{"compound": "LuCuIn", "space_group": "P6̄2m", "system": "(101̄0) surface plane, d_slab = 6.3 Å", "method": "r2SCAN meta-GGA", "work function φ [eV]": 3.47}
{"compound": "Hf₂NbTe₂", "space_group": "I4/mmm", "system": "2D sheet, 1 monolayer", "method": "SCAN+rVV10", "remark": "doubtful: it includes the strain energy of another functional's geometry", "ΔEf [eV/atom]": -0.56}
{"compound": "N₂S₃Cl₂", "space_group": "P2₁", "system": "2D sheet, 3-layer", "method": "DFT-LDA", "remark": "doubtful", "hole effective mass (harmonic mean over directions) [m0]": 2.164}
{"compound": "MnTiF₆", "space_group": "Fm3̄m", "method": "r2SCAN meta-GGA", "unit-cell parameter a [angstrom]": 7.922}
{"compound": "La2GeI2", "space_group": "R-3m", "system": "sheet, 2 layers", "method": "HSE06+D3", "me* [m0]": 0.27}
{"compound": "HfZr₄Ag", "space_group": "P4/mmm", "system": "neutral V_Zr center (next to 4 Ag and 8 Zr), 24-atom cell, chemical potentials of the pure elements", "method": "r2SCAN meta-GGA", "energy of formation [eV]": 2.29}
{"compound": "LaZnAl", "space_group": "C2/m", "system": "(110) surface plane, d_slab = 15.8 Å", "method": "BLYP", "remark": "doubtful: it includes the strain energy of another functional's geometry", "surface formation energy [J/m²]": 1.07}
{"compound": "ScAuAg", "system": "(100)-oriented film, thickness ≈ 9 Å, Pd substituted for the outermost Ag", "method": "HISS+SOC", "DOS within ~0.2 eV of EF [states/eV per atom]": 0.539}
{"compound": "FeCoNi₃", "space_group": "Cmcm", "system": "(010) surface plane, d_slab = 17.3 Å", "method": "DFT-LDA", "remark": "doubtful: it includes the strain energy of another functional's geometry", "surface formation energy [J/m²]": 3.30}
{"compound": "Mg2CdZn2O5", "space_group": "R-3m", "system": "neutral H interstitial, 40-atom cell, from the pure elements", "method": "r2SCAN meta-GGA", "energy of formation [eV]": 2.36}
{"compound": "Cs3IrH6", "space_group": "Fm-3m", "method": "HSE06 hybrid DFT", "ΔEf [eV/atom]": -0.41}
{"compound": "K₂SrSnBr₆", "space_group": "R3", "system": "Te_Br center (site 2 of 2), with 8.33% tellurium", "method": "r2SCAN meta-GGA", "M_tot per cell [μ_B]": 1, "largest atomic spin magnetic moment [μ_B]": 0.272}
{"compound": "Zr₁₀FeSb₅", "space_group": "C2", "system": "neutral V_Zr center (15-fold site), 32-atom cell, chemical potentials of the pure elements", "method": "MACE-MPA-0 (machine-learned potential)", "energy of formation [eV]": 2.01}
{"compound": "TlAsSe₃", "space_group": "P2₁", "system": "(100) surface plane, d_slab = 19.1 Å", "method": "BEEF-vdW", "conduction band minimum below the vacuum level [eV]": 4.00}
{"compound": "TiTa₂Nb₃Ge₃", "space_group": "R3", "method": "MS1", "V/N [Å^3/atom]": 17.8}
{"compound": "TaMo", "space_group": "C2/m", "system": "(010) surface plane, d_slab = 9.0 Å", "method": "HSE06 hybrid DFT", "remark": "doubtful: it includes the strain energy of another functional's geometry", "surface formation energy [J/m²]": 3.01}